Calculated properties

GeF4 in I-43m by r²SCAN+D4 => magnitude of the lattice energy 49.3 kJ mol⁻¹
PI4Cl3 in P-1, no. 2 by r²SCAN+D4 => magnitude of the lattice energy 103.0 kJ mol⁻¹
RuC3O3Cl2 in C2/m, no. 12 by r²SCAN+rVV10 => magnitude of the lattice energy 131.5 kJ mol⁻¹
As4O4Cl12 in P-1 by r²SCAN+D4 => magnitude of the lattice energy 134.5 kJ mol⁻¹
S2Cl2 in Fdd2 by r²SCAN+rVV10 => magnitude of the lattice energy 48.4 kJ mol⁻¹
SCl2 in P21 by r²SCAN+rVV10 => magnitude of the lattice energy 51.0 kJ mol⁻¹, E_latt (no dispersion correction) 22.7 kJ mol⁻¹
GeH3Cl in Cmc21, no. 36 by r²SCAN+D4 => magnitude of the lattice energy 40.2 kJ mol⁻¹
C4Cl4 in P-1 by r²SCAN+rVV10 => magnitude of the lattice energy 74.6 kJ mol⁻¹
PO2Cl3 in P21, no. 4 by r²SCAN+D4 => magnitude of the lattice energy 67.9 kJ mol⁻¹
AsH3 in P213, no. 198 by r²SCAN+D4 => magnitude of the lattice energy 20.9 kJ mol⁻¹
AlCl3 in P21/c, no. 14 by r²SCAN+D4 => magnitude of the lattice energy 72.1 kJ mol⁻¹
AsF5 in P63/mmc by r²SCAN+D4 => magnitude of the lattice energy 42.3 kJ mol⁻¹
SiHF3 in R3m by r²SCAN+D4 => magnitude of the lattice energy 36.3 kJ mol⁻¹, E_latt (no dispersion correction) 21.1 kJ mol⁻¹
SiH2F2 in P21/c, no. 14 by r²SCAN+D4 => magnitude of the lattice energy 32.6 kJ mol⁻¹, E_latt (no dispersion correction) 19.0 kJ mol⁻¹
P5N5Cl10 in P1, no. 1 by r²SCAN+D4 => magnitude of the lattice energy 116.3 kJ mol⁻¹
NbI2Br3 in P63/mmc, no. 194 by optB86b-vdW => magnitude of the lattice energy 101.7 kJ mol⁻¹